First-principles data

compound & space group & method & calculated energy gap [eV] \\
\hline
RbVWCl6 & Cm & r²SCAN+U+rVV10 & 3.14 \\
AuClTe$_2$ & Cmcm, orthorhombic & DFT-HSE06 & 0.00 \\
As$_3$Be$_4$Na & Cmcm, orthorhombic & DFT-PBE & 0.46 \\
La3AcN2Te3 & Cm & r²SCANh & 1.18 \\
AlCHf$_2$ MAX phase & - & DFT-r2SCAN & 0.00 \\
MnBeGe & P4/nmm & DFT-r2SCAN & 0.00 \\
As$_2$GeLi$_4$Mg$_3$ & P3m1, trigonal & DFT-HSE06 & 0.67 \\
CoGa$_2$Y & Cmcm, orthorhombic & DFT-r2SCAN & 0.00 \\